Si<sub>2</sub>CN<sub>4</sub> in Aea2, Li<sub>i</sub> center, atoms exchanged with reservoirs of the pure elements by rev-vdW-DF2 with HSE06 band edges (remark: a lower state may be missing; not checked against measurements) -> formation energy with the Fermi level at midgap -0.95 eV, q minimizing the formation energy E<sub>f</sub>(q) at E<sub>F</sub> = E<sub>g</sub>/2 above the VBM 1 e
wurtzite ZnO in P63mc, interstitial H, with the pure elements as reservoirs by rev-vdW-DF2 with HSE06 band edges (remark: not checked against measurements) -> formation energy with the Fermi level at midgap -0.20 eV, q minimizing the formation energy E<sub>f</sub>(q) at E<sub>F</sub> = E<sub>g</sub>/2 above the VBM 1 e
ZnInGaO4 in R3m, interstitial Cr, with the pure elements as reservoirs by rev-vdW-DF2 with HSE06 band edges (remark: a lower state may be missing; an unsure finite-size correction; the guest may have taken a host atom's site; not checked against measurements) -> formation energy with the Fermi level at midgap -0.78 eV, q minimizing the formation energy E<sub>f</sub>(q) at E<sub>F</sub> = E<sub>g</sub>/2 above the VBM 4 e
zinc blende GaAs, Ag<sub>Ga</sub> center, atoms exchanged with reservoirs of the pure elements by rev-vdW-DF2 with HSE06 band edges (remark: not checked against measurements) -> formation energy with the Fermi level at midgap 2.18 eV, q minimizing the formation energy E<sub>f</sub>(q) at E<sub>F</sub> = E<sub>g</sub>/2 above the VBM -2 e
YAl<sub>3</sub>N<sub>4</sub> in Cm, B<sub>Y</sub> center, ordered alloy, elemental reference states for all atomic chemical potentials by r²SCAN with HSE06 band edges (remark: not checked against measurements) -> formation energy with the Fermi level at midgap 0.91 eV, q minimizing the formation energy E<sub>f</sub>(q) at E<sub>F</sub> = E<sub>g</sub>/2 above the VBM 0.00 e
hexagonal GaN, Ni<sub>i</sub> center, atoms exchanged with reservoirs of the pure elements by rev-vdW-DF2 with HSE06 band edges (remark: a lower state may be missing; not checked against measurements) -> formation energy with the Fermi level at midgap 4.39 eV, q minimizing the formation energy E<sub>f</sub>(q) at E<sub>F</sub> = E<sub>g</sub>/2 above the VBM 1 e
MgO in Fm-3m, Gd on Mg's site, with the pure elements as reservoirs by HSE06 (remark: a lower state may be missing; the guest's 4f shell is frozen; not checked against measurements) -> formation energy with the Fermi level at midgap 0.38 eV, q minimizing the formation energy E<sub>f</sub>(q) at E<sub>F</sub> = E<sub>g</sub>/2 above the VBM 1 e, energy of formation for net charge +1 with the electron chemical potential at the VBM -2.89 eV
zinc blende GaP, H<sub>P</sub> center, atoms exchanged with reservoirs of the pure elements by r²SCAN with HSE06 band edges (remark: not checked against measurements) -> formation energy with the Fermi level at midgap 3.46 eV, q minimizing the formation energy E<sub>f</sub>(q) at E<sub>F</sub> = E<sub>g</sub>/2 above the VBM 0.00 e